Simulation summary

Compound, Case, Method, Remark, C_Q (e²qQ/h) of ¹⁷O [MHz]
amorphous InGaZnO4, "O atom (bonded to 1 In and 2 Ga; 2.70 Å from the defect) at an O vacancy holding two H (charge 0; as two H on metals; the missing O was bonded to 1 In, 1 Ga and 1 Zn; nearest metals Ga at 1.9 Å, Zn at 2.3 Å, In at 2.5 Å, Ga at 2.8 Å and Ga at 3.1 Å)", LAK on r²SCAN geometries, such values missed their lab check; a learned potential made the glass; includes a lasting rearrangement of the glass, 4.76